Computed values

a shorted capacitor of wurtzite Ga0.67Sc0.33N (0001) between Pd(111) electrodes, 8 cation planes thick, ordered alloy with zigzag chains of the rarer cation, fcc Pd strained to fit the film, abrupt single-domain model
functional: LDA on r2SCAN+rVV10 geometries
remark: the same calculation in HSE06 missed its lab check
E$_C$ − E$_F$ at the interface that the polarisation points away from: 2.02 eV
electron barrier Φ$_e$ at the interface with positive bound polarization charge: 1.86 eV
p-type SBH (polarization away from the interface): 1.07 eV
hole injection barrier at the electrode to which the polarization points: 1.22 eV

a shorted capacitor of polar (Pca21) Hf0.5Zr0.5O2 (001) between Ti-ended TiN(111) electrodes, 8 cation planes thick, ordered alloy, rock-salt TiN strained to fit the film, abrupt single-domain model, polarization counted from cubic fluorite, with Sc in place of all the outermost cations and 1/2 O removed for each outermost cation at its top interface, polarized toward the top interface
functional: LDA on r2SCAN+rVV10 geometries
remark: the same calculation in HSE06 missed its lab check; a band edge may be pinned at the Fermi level; electrons in the film probably pin an interface's barrier; the film became distorted at an interface
E$_C$ − E$_F$ at the interface that the polarisation points away from: 0.66 eV
electron barrier Φ$_e$ at the interface with positive bound polarization charge: 0.29 eV
p-type SBH (polarization away from the interface): 3.31 eV
hole injection barrier at the electrode to which the polarization points: 3.68 eV

a shorted capacitor of wurtzite AlN (0001) between Ag(001) electrodes, 8 cation planes thick, fcc Ag strained to fit the film, abrupt single-domain model
functional: TASK on r2SCAN+rVV10 geometries
remark: the same calculation in HSE06 missed its lab check; the electrode is strained by up to 7.0%; an electrode reconstructed
E$_C$ − E$_F$ at the interface that the polarisation points away from: 4.93 eV
electron barrier Φ$_e$ at the interface with positive bound polarization charge: 3.22 eV
p-type SBH (polarization away from the interface): 1.04 eV
hole injection barrier at the electrode to which the polarization points: 2.74 eV

TiN/AlN/TiN stack in short circuit ((0001)-oriented wurtzite film, Ti-terminated (111) electrodes), 8 cation planes thick, rock-salt TiN strained to fit the film, abrupt single-domain model, with 1/3 N removed for each outermost cation at its top interface, polarized away from the top interface
functional: TASK on r2SCAN+rVV10 geometries
remark: the same calculation in HSE06 missed its lab check
E$_C$ − E$_F$ at the interface that the polarisation points away from: 1.84 eV
electron barrier Φ$_e$ at the interface with positive bound polarization charge: 3.25 eV
p-type SBH (polarization away from the interface): 4.21 eV
hole injection barrier at the electrode to which the polarization points: 2.79 eV

tetragonal P4mm BaTiO$_3$(001) ferroelectric capacitor with Pt(001) electrodes under short-circuit boundary conditions, 17 cation planes thick, ending in TiO2, fcc Pt strained to fit the film, abrupt single-domain model, with Nb in place of all the outermost cations at its top interface, polarized toward the top interface, reached by spontaneous reversal from the opposite polarity
functional: r2SCAN+rVV10
remark: the same calculation in HSE06 missed its lab check
E$_C$ − E$_F$ at the interface that the polarisation points away from: 0.43 eV
electron barrier Φ$_e$ at the interface with positive bound polarization charge: 0.70 eV
p-type SBH (polarization away from the interface): 1.80 eV
hole injection barrier at the electrode to which the polarization points: 1.53 eV

short-circuited TiN(111)/Pca2_1-ZrO$_2$(001)/TiN(111) heterostructure with each electrode terminated by its Ti plane, 8 cation planes thick, rock-salt TiN strained to fit the film, abrupt single-domain model, polarization counted from cubic fluorite, with 1 O added for each outermost cation at its top interface, polarized away from the top interface
functional: LDA on r2SCAN+rVV10 geometries
remark: the same calculation in HSE06 missed its lab check
E$_C$ − E$_F$ at the interface that the polarisation points away from: 1.12 eV
electron barrier Φ$_e$ at the interface with positive bound polarization charge: 0.49 eV
p-type SBH (polarization away from the interface): 2.71 eV
hole injection barrier at the electrode to which the polarization points: 3.34 eV

polar Pca2_1 Hf$_{0.5}$Zr$_{0.5}$O$_2$(001) slab between two NbN(110) electrodes held at the same potential, 8 cation planes thick, ordered alloy, rock-salt NbN strained to fit the film, abrupt single-domain model, polarization counted from cubic fluorite
functional: r2SCAN+rVV10
remark: the same calculation in HSE06 missed its lab check
electron barrier Φ$_e$ at the interface with positive bound polarization charge: 0.36 eV

short-circuited Pt(111)/wurtzite AlN(0001)/Pt(111) capacitor, 8 cation planes thick, fcc Pt strained to fit the film, single domain, with 1/3 O added for each outermost cation at its top interface, polarized toward the top interface
functional: LDA on r2SCAN+rVV10 geometries
remark: the same calculation in HSE06 missed its lab check; an electrode reconstructed; an interface reacted
E$_C$ − E$_F$ at the interface that the polarisation points away from: 3.06 eV
electron barrier Φ$_e$ at the interface with positive bound polarization charge: 1.83 eV
p-type SBH (polarization away from the interface): 1.22 eV
hole injection barrier at the electrode to which the polarization points: 2.45 eV

short-circuited RuO$_2$(100)/Pca2_1-Hf$_{0.5}$Zr$_{0.5}$O$_2$(001)/RuO$_2$(100) heterostructure with each electrode terminated by its O plane, 8 cation planes thick, ordered alloy, rutile RuO2 strained to fit the film, abrupt single-domain model, polarization counted from cubic fluorite, with 1/2 O removed and 1/2 N added for each outermost cation at its top interface, polarized toward the top interface
functional: PBEsol on r2SCAN+rVV10 geometries
remark: the same calculation in HSE06 missed its lab check; an electrode reconstructed; the film became distorted at an interface
E$_C$ − E$_F$ at the interface that the polarisation points away from: 3.31 eV
electron barrier Φ$_e$ at the interface with positive bound polarization charge: 1.63 eV
p-type SBH (polarization away from the interface): 0.72 eV
hole injection barrier at the electrode to which the polarization points: 2.40 eV

W/o-ZrO$_2$/W stack in short circuit ((001)-oriented Pca2_1 film, (110)-oriented metal), 8 cation planes thick, bcc W strained to fit the film, abrupt single-domain model, polarization counted from cubic fluorite, with 1 O removed for each outermost cation at its top interface, polarized away from the top interface
functional: LDA on r2SCAN+rVV10 geometries
remark: the same calculation in HSE06 missed its lab check
E$_C$ − E$_F$ at the interface that the polarisation points away from: 1.00 eV
electron barrier Φ$_e$ at the interface with positive bound polarization charge: 1.59 eV
p-type SBH (polarization away from the interface): 2.81 eV
hole injection barrier at the electrode to which the polarization points: 2.22 eV

wurtzite ZnO(0001) slab between two WSi$_2$(110) contacts held at equal potential, 8 cation planes thick, tetragonal WSi2 strained to fit the film, abrupt single-domain model
functional: PBEsol with a finer k-mesh on r2SCAN+rVV10 geometries
remark: the same calculation in HSE06 missed its lab check; the electrode is strained by up to 5.8%; carriers spilled into the film in r2SCAN+rVV10, so barriers and fields reflect a pinned band edge, not the interface
E$_C$ − E$_F$ at the interface that the polarisation points away from: -0.85 eV
electron barrier Φ$_e$ at the interface with positive bound polarization charge: 0.06 eV
p-type SBH (polarization away from the interface): 1.56 eV
hole injection barrier at the electrode to which the polarization points: 0.64 eV

W/o-Hf$_{0.5}$Zr$_{0.5}$O$_2$/W stack in short circuit ((001)-oriented Pca2_1 film, (110)-oriented metal), 8 cation planes thick, ordered alloy, bcc W strained to fit the film, single domain, polarization counted from cubic fluorite, with Sn in place of all the outermost cations at its top interface, polarized away from the top interface
functional: PBEsol on r2SCAN+rVV10 geometries
remark: the same calculation in HSE06 missed its lab check; an interface reacted
E$_C$ − E$_F$ at the interface that the polarisation points away from: 2.08 eV
electron barrier Φ$_e$ at the interface with positive bound polarization charge: 1.81 eV
p-type SBH (polarization away from the interface): 1.97 eV
hole injection barrier at the electrode to which the polarization points: 2.23 eV

short-circuited TaN(111)/Pca2_1-Hf$_{0.5}$Zr$_{0.5}$O$_2$(001)/TaN(111) heterostructure with each electrode terminated by its Ta plane, 8 cation planes thick, ordered alloy, rock-salt TaN strained to fit the film, abrupt single-domain model, polarization counted from cubic fluorite, with 1/2 H added for each outermost cation at its top interface, polarized away from the top interface
functional: r2SCAN+rVV10
remark: the same calculation in HSE06 missed its lab check
E$_C$ − E$_F$ at the interface that the polarisation points away from: 0.91 eV
electron barrier Φ$_e$ at the interface with positive bound polarization charge: 1.83 eV
p-type SBH (polarization away from the interface): 3.72 eV
hole injection barrier at the electrode to which the polarization points: 2.80 eV

Al(001) top electrode / P4mm PbTiO$_3$(001) / SrO-terminated SrRuO$_3$(001) bottom electrode stack under short-circuit conditions, 17 cation planes thick, ending in TiO2, cubic perovskite SrRuO3 and fcc Al strained to fit the film, abrupt single-domain model, polarized away from the top interface, reached by spontaneous reversal from the opposite polarity
functional: PBEsol on r2SCAN+rVV10 geometries
remark: the same calculation in HSE06 missed its lab check; an electrode reconstructed; carriers spilled into the film in r2SCAN+rVV10, so barriers and fields reflect a pinned band edge, not the interface
E$_C$ − E$_F$ at the interface that the polarisation points away from: -0.16 eV
electron barrier Φ$_e$ at the interface with positive bound polarization charge: -0.16 eV
p-type SBH (polarization away from the interface): 1.80 eV
hole injection barrier at the electrode to which the polarization points: 1.81 eV

wurtzite Al$_{0.67}$Sc$_{0.33}$N(0001) capacitor with Ru(0001) electrodes under short-circuit boundary conditions, 10 cation planes thick, ordered alloy with zigzag chains of the rarer cation, hcp Ru strained to fit the film, abrupt single-domain model
functional: LDA on r2SCAN+rVV10 geometries
remark: the same calculation in HSE06 missed its lab check
E$_C$ − E$_F$ at the interface that the polarisation points away from: 1.11 eV
electron barrier Φ$_e$ at the interface with positive bound polarization charge: 1.41 eV
p-type SBH (polarization away from the interface): 1.68 eV
hole injection barrier at the electrode to which the polarization points: 1.38 eV

Ru/o-ZrO$_2$/Ru stack in short circuit ((111)-oriented Pca2_1 film, (0001)-oriented metal), 6 cation planes thick, hcp Ru strained to fit the film, abrupt single-domain model, polarization counted from cubic fluorite, with 1/2 O removed for each outermost cation at its top interface, polarized toward the top interface
functional: RPBE on r2SCAN+rVV10 geometries
remark: the same calculation in HSE06 missed its lab check
E$_C$ − E$_F$ at the interface that the polarisation points away from: 1.37 eV
electron barrier Φ$_e$ at the interface with positive bound polarization charge: 1.26 eV
p-type SBH (polarization away from the interface): 2.55 eV
hole injection barrier at the electrode to which the polarization points: 2.66 eV

Ru/o-Hf$_{0.5}$Zr$_{0.5}$O$_2$/Ru stack in short circuit ((111)-oriented Pca2_1 film, (0001)-oriented metal), 6 cation planes thick, ordered alloy, hcp Ru strained to fit the film, abrupt single-domain model, polarization counted from cubic fluorite, with Sr in place of all the outermost cations and 1 O removed for each outermost cation at its top interface, polarized toward the top interface
functional: PBEsol on r2SCAN+rVV10 geometries
remark: the same calculation in HSE06 missed its lab check; rough, as the potential in the film isn't linear
E$_C$ − E$_F$ at the interface that the polarisation points away from: 1.42 eV
electron barrier Φ$_e$ at the interface with positive bound polarization charge: 2.42 eV
p-type SBH (polarization away from the interface): 2.68 eV
hole injection barrier at the electrode to which the polarization points: 1.68 eV

wurtzite Ga$_{0.67}$Sc$_{0.33}$N(0001) capacitor with Re(0001) electrodes under short-circuit boundary conditions, 8 cation planes thick, ordered alloy with zigzag chains of the rarer cation, hcp Re strained to fit the film, single domain
functional: LDA on r2SCAN+rVV10 geometries
remark: the same calculation in HSE06 missed its lab check; an interface reacted
E$_C$ − E$_F$ at the interface that the polarisation points away from: 1.37 eV
electron barrier Φ$_e$ at the interface with positive bound polarization charge: 1.49 eV
p-type SBH (polarization away from the interface): 1.68 eV
hole injection barrier at the electrode to which the polarization points: 1.56 eV

wurtzite Zn$_{0.67}$Mg$_{0.33}$O(0001) capacitor with Hf(0001) electrodes under short-circuit boundary conditions, 8 cation planes thick, ordered alloy with zigzag chains of the rarer cation, hcp Hf strained to fit the film, single domain
functional: HSE06 band edges on the r2SCAN+rVV10 line-up
remark: this method missed its lab check; an interface reacted; a band edge is near the Fermi level in r2SCAN+rVV10, so carriers may spill into the film
E$_C$ − E$_F$ at the interface that the polarisation points away from: -0.08 eV
electron barrier Φ$_e$ at the interface with positive bound polarization charge: 0.14 eV
p-type SBH (polarization away from the interface): 3.53 eV
hole injection barrier at the electrode to which the polarization points: 3.31 eV

ZrN/Al$_{0.75}$Y$_{0.25}$N/ZrN stack in short circuit ((0001)-oriented wurtzite film, N-terminated (111) electrodes), 8 cation planes thick, ordered alloy with zigzag chains of the rarer cation, rock-salt ZrN strained to fit the film, single domain
functional: RPBE on r2SCAN+rVV10 geometries
remark: the same calculation in HSE06 missed its lab check; an electrode reconstructed; an interface reacted
E$_C$ − E$_F$ at the interface that the polarisation points away from: 2.47 eV
electron barrier Φ$_e$ at the interface with positive bound polarization charge: 1.70 eV
p-type SBH (polarization away from the interface): 0.42 eV
hole injection barrier at the electrode to which the polarization points: 1.19 eV

shorted capacitor of wurtzite Al0.67Sc0.33N (0001) on Pt(111) and under Hf-ended HfN(111), 8 cation planes thick, ordered alloy with zigzag chains of the rarer cation, fcc Pt and rock-salt HfN strained to fit the film, abrupt single-domain model, polarized away from the top interface
functional: PBEsol with a finer k-mesh on r2SCAN+rVV10 geometries
remark: the same calculation in HSE06 missed its lab check
E$_C$ − E$_F$ at the interface that the polarisation points away from: 0.66 eV
electron barrier Φ$_e$ at the interface with positive bound polarization charge: 1.92 eV
p-type SBH (polarization away from the interface): 2.25 eV
hole injection barrier at the electrode to which the polarization points: 0.99 eV

Mo/o-HfO$_2$/Mo stack in short circuit ((001)-oriented Pca2_1 film, (110)-oriented metal), 8 cation planes thick, bcc Mo strained to fit the film, abrupt single-domain model, polarization counted from cubic fluorite, with 1/2 O removed and 1/2 N added for each outermost cation at its top interface, polarized away from the top interface
functional: r2SCAN+rVV10
remark: the same calculation in HSE06 missed its lab check
E$_C$ − E$_F$ at the interface that the polarisation points away from: 2.09 eV
electron barrier Φ$_e$ at the interface with positive bound polarization charge: 2.36 eV
p-type SBH (polarization away from the interface): 2.88 eV
hole injection barrier at the electrode to which the polarization points: 2.61 eV

ferroelectric orthorhombic (Pca2_1) ZrO$_2$(111) sandwiched between short-circuited Cr(111) electrodes, 6 cation planes thick, bcc Cr strained to fit the film, abrupt single-domain model, polarization counted from cubic fluorite
functional: RPBE on r2SCAN+rVV10 geometries
remark: the same calculation in HSE06 missed its lab check; the electrode is strained by up to 6.5%; an electrode reconstructed; sensitive to spin
E$_C$ − E$_F$ at the interface that the polarisation points away from: 0.82 eV
electron barrier Φ$_e$ at the interface with positive bound polarization charge: 1.17 eV
p-type SBH (polarization away from the interface): 3.11 eV
hole injection barrier at the electrode to which the polarization points: 2.77 eV

tetragonal P4mm PbTiO$_3$(001) ferroelectric capacitor with Rh(001) electrodes under short-circuit boundary conditions, 16 cation planes thick, ending in TiO2 below and PbO above, fcc Rh strained to fit the film, abrupt single-domain model, polarized away from the top interface
functional: RPBE on r2SCAN+rVV10 geometries
remark: the same calculation in HSE06 missed its lab check; carriers spilled into the film in r2SCAN+rVV10, so barriers and fields reflect a pinned band edge, not the interface
E$_C$ − E$_F$ at the interface that the polarisation points away from: 0.79 eV
electron barrier Φ$_e$ at the interface with positive bound polarization charge: -0.39 eV
p-type SBH (polarization away from the interface): 0.92 eV
hole injection barrier at the electrode to which the polarization points: 2.10 eV

a shorted capacitor of wurtzite Al0.67Sc0.33N (0001) between Mo(110) electrodes, 8 cation planes thick, ordered alloy with zigzag chains of the rarer cation, bcc Mo strained to fit the film, abrupt single-domain model, with 1/3 N removed for each outermost cation at its top interface, polarized away from the top interface
functional: PBEsol on r2SCAN+rVV10 geometries
remark: the same calculation in HSE06 missed its lab check
E$_C$ − E$_F$ at the interface that the polarisation points away from: 0.62 eV
electron barrier Φ$_e$ at the interface with positive bound polarization charge: 1.20 eV
p-type SBH (polarization away from the interface): 2.23 eV
hole injection barrier at the electrode to which the polarization points: 1.65 eV

shorted capacitor of monoclinic (P21/c) ZrO2 (001) between RuAl(110) electrodes, 8 cation planes thick, clamped to the polar phase's lattice, twofold axis a along the polar phase's long axis, CsCl-type RuAl strained to fit the film, abrupt single-domain model
functional: TASK on r2SCAN+rVV10 geometries
remark: the same calculation in HSE06 missed its lab check
Φ$_{Bn}$ averaged over both interfaces: 1.44 eV
valence band offset to the electrode Fermi level, averaged over both interfaces: 3.52 eV

short-circuited HfN(111)/Pca2_1-Hf$_{0.5}$Zr$_{0.5}$O$_2$(001)/HfN(111) heterostructure with each electrode terminated by its Hf plane, 8 cation planes thick, ordered alloy, rock-salt HfN strained to fit the film, abrupt single-domain model, polarization counted from cubic fluorite
functional: HSE06 band edges on the r2SCAN+rVV10 line-up
remark: this method missed its lab check; the electrode is strained by up to 5.3%; the film became distorted at an interface
electron barrier Φ$_e$ at the interface with positive bound polarization charge: 0.83 eV

slab of hexagonal wurtzite Ga$_{0.67}$Sc$_{0.33}$N(0001) in contact on both sides with the W-terminated surface of short-circuited WN(0001) electrodes, 8 cation planes thick, ordered alloy with zigzag chains of the rarer cation, NiAs-type WN strained to fit the film, single domain
functional: HSE06 band edges on the r2SCAN+rVV10 line-up
remark: this method missed its lab check; an interface reacted
E$_C$ − E$_F$ at the interface that the polarisation points away from: 1.40 eV
electron barrier Φ$_e$ at the interface with positive bound polarization charge: 1.43 eV
p-type SBH (polarization away from the interface): 2.88 eV
hole injection barrier at the electrode to which the polarization points: 2.85 eV

(001)-oriented m-HfO$_2$ (P21/c) between two iridium (110) electrodes shorted to each other, 8 cation planes thick, clamped to the polar phase's lattice, twofold axis a along the polar phase's long axis, fcc Ir strained to fit the film, abrupt single-domain model
functional: r2SCAN+rVV10
remark: the same calculation in HSE06 missed its lab check
Φ$_{Bn}$ averaged over both interfaces: 2.15 eV
valence band offset to the electrode Fermi level, averaged over both interfaces: 2.50 eV

polar Pca2_1 Hf$_{0.5}$Zr$_{0.5}$O$_2$(001) slab between two RuAl(110) electrodes held at the same potential, 8 cation planes thick, ordered alloy, CsCl-type RuAl strained to fit the film, abrupt single-domain model, polarization counted from cubic fluorite, with 1/2 F added for each outermost cation at its top interface, polarized toward the top interface
functional: TASK on r2SCAN+rVV10 geometries
remark: the same calculation in HSE06 missed its lab check
E$_C$ − E$_F$ at the interface that the polarisation points away from: 2.04 eV
electron barrier Φ$_e$ at the interface with positive bound polarization charge: 2.56 eV
p-type SBH (polarization away from the interface): 3.29 eV
hole injection barrier at the electrode to which the polarization points: 2.77 eV

a shorted capacitor of monoclinic (P21/c) HfO2 (001) between Pt(110) electrodes, 8 cation planes thick, clamped to the polar phase's lattice, twofold axis a along the polar phase's long axis, fcc Pt strained to fit the film, abrupt single-domain model
functional: HSE06 band edges on the r2SCAN+rVV10 line-up
remark: this method missed its lab check; the electrode is strained by up to 6.2%; an electrode reconstructed
Φ$_{Bn}$ averaged over both interfaces: 2.64 eV
valence band offset to the electrode Fermi level, averaged over both interfaces: 3.10 eV

a shorted capacitor of polar (Pca21) Hf0.5Zr0.5O2 (111) between Ir(111) electrodes, 6 cation planes thick, ordered alloy, fcc Ir strained to fit the film, abrupt single-domain model, polarization counted from cubic fluorite, with 1/2 O removed and 1/2 F added for each outermost cation at its top interface, polarized away from the top interface
functional: PBEsol with a finer k-mesh on r2SCAN+rVV10 geometries
remark: the same calculation in HSE06 missed its lab check
E$_C$ − E$_F$ at the interface that the polarisation points away from: 1.54 eV
electron barrier Φ$_e$ at the interface with positive bound polarization charge: 1.94 eV
p-type SBH (polarization away from the interface): 2.46 eV
hole injection barrier at the electrode to which the polarization points: 2.06 eV